alpha-LiFeO2-type lithium indium oxide, +2% uniaxial strain along [001]
functional: PBE
energy relative to the unstrained cell: 0.762 meV/atom
uniaxial stress, positive in tension: 1.032 GPa